Calculations on Be4SiP4 (P63mc, hexagonal) with HSE06 yield a computed band gap of 0.13 eV.